First-principles data

Crystal & Space group & Method & Total magnetic moment per atom [Bohr magnetons per atom] \\
\hline
ZrTlF$_{6}$ & No. 225 & r2SCAN & 0.00 \\
ThSe2 & Pnma & r2SCAN+rVV10 & 0.00 \\
BaZrB$_{2}$O$_{6}$ & No. 148 & r2SCAN+rVV10 & 0.00 \\
Lu2Hf5O13 & P1 & PBE & 0.00 \\
TaMnCa$_{2}$O$_{6}$ & No. 14 & PBE & 0.00 \\
RaN$_{6}$ & No. 15 & r2SCAN & 0.00 \\
SnTiCa$_{2}$O$_{6}$ & No. 146 & r2SCAN & 0.00 \\
BaCuS2 & Cmce & r2SCAN & 0.00 \\
SrRh3Si2 & Imma & r2SCAN & 0.00 \\
VAg$_{2}$TlO$_{4}$ & No. 121 & r2SCAN & 0.00 \\
HfEu$_{2}$O$_{4}$ & No. 14 & r2SCAN & 2.00 \\
Fe$_{3}$Li$_{8}$N$_{6}$ & No. 115 & r2SCAN & 0.00 \\
GaZnSc$_{4}$ & No. 187 & r2SCAN & 0.00 \\
PCl$_{3}$ & No. 62 & r2SCAN+D4 & 0.00 \\
trigonal K$_3$S$_4$Ti & P3, no. 143 & r2SCAN+rVV10 & 0.00 \\
Hg$_{3}$TeCl$_{4}$ & No. 143 & PBE & 0.00 \\
CuCs$_{5}$Sb$_{2}$ & No. 166 & r2SCAN & 0.00 \\
Ir$_{2}$Si & No. 139 & r2SCAN & 0.00 \\
Pb$_{6}$PdBa & No. 87 & r2SCAN & 0.00 \\
LiNa$_{5}$O$_{3}$ & No. 12 & PBE & 0.00 \\
Na2WO4 & Fd-3m & r2SCAN & 0.00 \\
YFeN2 & P4/mmm & r2SCAN & 0.00 \\
monoclinic CrO$_4$Ru & P2$_1$/m, no. 11 & r2SCAN+U & 0.00 \\
Cs$_{3}$As$_{11}$ & No. 5 & r2SCAN+rVV10 & 0.00 \\